According to DFT-r2SCAN, YFeCo4 in F-43m has a bulk modulus of 148 GPa.